Compound & Symmetry & Case & Method & Remark & Result \\
\hline
silicon at the sigma-3 (110) CSL twist boundary of body-centred cubic W & - & solute swapped for a W atom 3.5 Å from the plane of the boundary, one per 0.85 nm² of boundary area & DFT (r2SCAN) & this method missed its lab check & segregation energy from substitutional solution in bulk tungsten (negative when the solute is bound) 0.07 eV \\
reaction Al(C2H5)2(acac)* → Al(C2H5)(acac)* + C2H5* on Al/Ru-terminated RuAl(110) & - & acac: acetylacetonate & harmonic transition-state theory on r²SCAN+rVV10//rev-vdW-DF2 & the same calculation in rev-vdW-DF2 missed its lab check on barriers; the slab's lower magnetic state isn't used & log10 of the forward rate coefficient in s⁻¹ at 200 °C 11.9; log10 of the forward rate coefficient in s⁻¹ at 300 °C 12.0; log10 of the forward rate coefficient in s⁻¹ at 400 °C 12.1; log10 k_b (s⁻¹ per site, unit coverages) at 300 °C 6.9; base-10 logarithm of the reactive sticking coefficient at 300 °C 0.0 \\
amorphous In-Ga-Zn oxide (In:Ga:Zn = 4:1:1) & - & O atom (of a hydroxyl; neighbours Ga at 2.21 Å (which has 5 O), In at 2.22 Å (5 O), In at 2.32 Å (5 O); H at 0.979 Å; 0.98 Å from the defect) at an O vacancy holding two H (charge +2; as one H on metal and a hydroxyl; the missing O was bonded to 3 In; nearest metals In at 2.1 Å, In at 2.1 Å, In at 2.2 Å, In at 3.0 Å and In at 3.5 Å) & DFT (r2SCAN) & not checked against measurements; a learned potential made the glass; the structure isn't a minimum in HSE06; without the cell's charged background, about 0.2 eV higher per unit of positive charge; with the core hole its sign may differ & initial-state O 1s binding energy relative to the average for oxygen in the defect-free film 1.45 eV; O 1s binding energy shift in the initial-state approximation, relative to the same atom without the defect 1.54 eV \\
c-indium oxide & - & Zn_In center, In(C2) site, charge 0, 1 unpaired electron & DFT (r2SCAN) & sensitive to a small gap between the defect's levels & on-site force constant of Zn along the softest direction 5.3 eV/Å²; on-site IFC of Zn (intermediate axis) 9.0 eV/Å²; on-site force constant of Zn along the stiffest direction 9.6 eV/Å² \\
Ga7AlAs8 & F-43m & P on Al's site, an ordered alloy & DD-RSH-CAM & spin-orbit coupling matters here, and is left out & charge-state transition level (2+/+) referenced to the VBM 0.74 eV; charge-state transition level (2+/+) under the CBM 0.97 eV; charge-state transition level (+/0) referenced to the VBM 1.07 eV; donor ionization energy (+/0) 0.64 eV \\
bare Ir(111) & - & Co atom (in C11H10Co2O5; bonded to 4 C and Co, and to Ir of the surface) of the adsorbed product of the step CCTBA → CO* + C11H10Co2O5* (CCTBA dissociates at its Co-C bond), coverage 0.98 per nm² & RPBE ΔSCF on r²SCAN+rVV10 geometries & not checked against measurements; the product may have lower forms; less sure for a transition metal in a compound & core-level Co 2p3/2 binding-energy shift (relative to Co bonded to 5 C and Co in gaseous CCTBA, after adding the adsorbate-free surface's work function) -2.73 eV \\
hydroxyl-covered anatase TiO2(001) with a terminal OH density of 4.7 × 10¹⁴ cm⁻² & - & C atom (in C2H3O2; bonded to 2 O and C) of the adsorbed product of the step OH* + AcOH → OAc* + H2O, at a coverage of 0.78/nm² & r²SCAN on r²SCAN+rVV10 geometries & the real surface's full reconstruction is left out; the product may have lower forms & Q_Bader of C (ground state) 1.59 e \\
gaseous GaMe2(NC4H8) & - & name: dimethyl(pyrrolidino)gallium & binary-encounter-Bethe (BEB) theory on G0W0 levels//ωB97X-D3(BJ) & not checked against measurements & electron-impact ionisation rate coefficient for Maxwellian electrons at kT = 2 eV 7.1e-16 m³/s; electron-impact ionisation rate coefficient for Maxwellian electrons at kT = 3 eV 5.2e-15 m³/s; electron-impact ionisation rate coefficient for Maxwellian electrons at kT = 5 eV 3.2e-14 m³/s; electron-impact ionisation rate coefficient for Maxwellian electrons at kT = 10 eV 1.7e-13 m³/s \\
interfacial Sn at coincident W(001)/TiN(001) & - & ground-state solute site, one solute per 0.80 nm² of interface, lattice-matched at 8:9 surface cells with a 45° twist, TiN strained by -0.2% and -0.2% & DFT (r2SCAN) & an idealized interface, with no sites tried inside the TiN & closest Sn-Ti separation at the solute atom 2.70 Å; closest Sn-W separation at the solute atom 2.73 Å; closest Sn-N separation at the solute atom 2.85 Å; Bader charge of the Sn solute -0.26 e; Voronoi polyhedral volume of the Sn solute atom 17.1 Å³ \\
substitutional N on the Si sublattice with added H, close to the interface of SiO2 on Si(001) (model 3) & - & 0.8 Å into the a-SiO2 from interface 1 & hybrid DFT (HSE06) & one site in one model; the passivant doesn't stay bonded at the defect; its depth differs with its charge & integrated spin density in charge state +2 0.00 μ_B \\
gaseous Ti(OtBu)4 & - & name: tetrakis(tert-butoxo)titanium & ωB97X-D3(BJ) & - & ZPE 13.790 eV \\
alpha-gallium nitride & - & H_i–S_N, M_tot = 0 μ_B at q = +2, M_tot = 1 μ_B at q = +1 & DD-r²SCAN & one charge is never the lowest (negative U); the pair isn't bound at some charges; such values missed their lab check & E_opt (vertical), electron photoionization to the conduction band from charge +1 1.52 eV; vertical luminescence energy for valence-band hole capture, initial defect charge +1 2.17 eV \\
amorphous oxide of Ga and Zn in the atomic ratio 2:1 & - & Ga atom (bonded to 4 O; 3.16 Å from the defect) at interstitial H (charge -1; as a hydroxyl; nearest metals Zn at 2.3 Å, Ga at 2.4 Å, Zn at 2.9 Å, Ga at 2.9 Å and Ga at 3.1 Å) & DFT (r2SCAN) & such values missed their lab check; a learned potential made the glass; metals trap two of the electrons; includes a lasting rearrangement of the glass & quadrupole interaction constant C_Q of the ⁷¹Ga nucleus -11.2 MHz; electric-field-gradient (EFG) asymmetry η 0.26 \\
amorphous In-Ga-Zn oxide (In:Ga:Zn = 3:1:1) & - & O atom (bonded to 2 In and 1 Zn; 2.97 Å from the defect) at an O vacancy (charge 0; the missing O was bonded to 3 In and 1 Zn; nearest metals In at 2.0 Å, In at 2.1 Å, Zn at 2.5 Å, In at 2.7 Å and Zn at 2.9 Å) & HSE06 on r²SCAN geometries & such values missed their lab check; a learned potential made the glass; it may ionize in a larger cell & ¹⁷O quadrupolar coupling constant C_Q 4.68 MHz \\
SnS-type PbSnSSe monolayer in which Sn and S sit on the upper side and Pb and Se on the lower side & - & polar distortion along zigzag, clamped to the polar-phase lattice constants & DFT-LDA & not checked against measurements & total energy with respect to the polar structure 15.54 meV per 4-atom cell \\
beta-silicon nitride & - & Ti_Si–C_Si, net spin moment: 0 μB for charge -2, 1 μB for charge -3, metastable defect configuration for charge -3 & HISS & the spin is unsure; such values missed their lab check & Franck–Condon relaxation energy in charge state -2 after a vertical transition from charge state -3 0.77 eV; Huang–Rhys factor in charge state -2, starting from the geometry of charge state -3 12; ħΩ (charge -2, -2/-3 configuration coordinate) 53 meV; Franck–Condon relaxation energy in charge state -3 after a vertical transition from charge state -2 0.77 eV; Huang–Rhys factor in charge state -3, starting from the geometry of charge state -2 12; ħΩ (charge -3, -2/-3 configuration coordinate) 52 meV \\
a 5-atom Ru cluster on α-cristobalite SiO2(101) with 4.9 Cl per nm² & - & lowest form found, unreacted with the surface & DFT (PBEsol) & the same calculation in r2SCAN+rVV10 missed its lab check; rests on an intact structure that is metastable against reacting with the surface; the heaped form may be barely stable, or a saddle & formation energy per atom relative to the bulk metal 3.44 eV; cluster binding energy per atom with respect to atoms in vacuum (> 0 if bound) 4.32 eV \\
capacitor at V = 0 (film: wurtzite Ga0.67Sc0.33N (0001), both electrodes: RuAl (001) with Ru termination) & - & 8 cation planes thick, ordered alloy with zigzag chains of the rarer cation, CsCl-type RuAl strained to fit the film, single domain, planes counted from the interface that the polarization points away from & r²SCAN+rVV10 & not checked against measurements; an interface reacted & average cation charge from Bader analysis in cation layer 1 1.66 e; average cation charge from Bader analysis in cation layer 2 1.70 e; average cation charge from Bader analysis in cation layer 3 1.70 e; average cation charge from Bader analysis in cation layer 4 1.70 e; average cation charge from Bader analysis in cation layer 5 1.70 e; average cation charge from Bader analysis in cation layer 6 1.69 e \\
amorphous oxide of Ga and Zn in the atomic ratio 1:5 & - & O atom (bonded to 4 Zn; 3.19 Å from the defect) at interstitial H (charge +1; as a hydroxyl; nearest metals Zn at 2.4 Å, Zn at 2.5 Å, Zn at 2.6 Å, Zn at 2.8 Å and Zn at 2.8 Å) & HSE06 on r²SCAN geometries & such values missed their lab check; a learned potential made the glass & ¹⁷O quadrupolar coupling constant C_Q 1.87 MHz \\
zircon-type ZrSiO4 & - & V_O–Al_Si, charge 0, spin 1/2, about Cs symmetry, nucleus: Zr with 7 O at 2.09 to 2.23 Å, 3.07 Å from the atom with the most spin & PBEsol on HSE06 geometries & the isotropic part lacks core polarization & axial hyperfine parameter b of ⁹¹Zr (defined by A∥ = a + 2b) -6.79 MHz \\
monoclinic zirconia & P2_1/c & Sc_Zr–C_O, charge +1, spin 1, on the O site with 3 Zr at a mean 2.09 Å, about C1 symmetry, nucleus: Zr with 6 O at 2.04 to 2.33 Å and 1 C at 2.46 Å, 2.46 Å from the atom with the most spin & hybrid DFT (HSE06) & the isotropic part is numerically unsure by about 3 MHz; the isotropic part lacks core polarization & A(⁹¹Zr) principal value (smallest in magnitude) -23.5 MHz; intermediate-magnitude principal value of the ⁹¹Zr hyperfine tensor -23.9 MHz; ⁹¹Zr hyperfine interaction tensor eigenvalue of greatest magnitude -39.7 MHz \\
unmodified TiN (100) surface & - & ordered monolayer of the thiol C6H5F9S (R-SH → RS* + ½ H2, R = 1H,1H,2H,2H-perfluorohexyl), grafting density 2.8 molecules/nm², 1 per simulation cell & r²SCAN+rVV10 on rev-vdW-DF2 geometries & this kind of calculation missed its lab check; such changes were mostly too negative & change in work function after coating (Δφ) 1.59 eV \\
GaAlAs2 (P-4m2) with a substitutional Be concentration of 3.4×10²⁰/cm³ (3.12% of Ga lattice sites) & - & neutral dopants arranged periodically in an ordered alloy, cell fixed to the undoped r2SCAN cell & DFT (r2SCAN) & the same calculation in HSE06 missed its lab check & SOC-induced change in optical effective mass (undoped host, rigid bands, same hole concentration) 23 % \\
wurtzite aluminum nitride & P6_3mc & Y_Al–O_N, net charge -1 e & DFT (r2SCAN) & - & Bader charge on a single N atom at 3.3 Å from the defect centre -2.42 e; mean Bader charge on 2 N atoms at 3.5 Å from the defect centre -2.41 e; mean Bader charge on 2 Al atoms at 3.7 Å from the defect centre 2.39 e; Bader charge on a single Al atom at 4.1 Å from the defect centre 2.40 e; Bader charge on a single N atom at 4.5 Å from the defect centre -2.39 e \\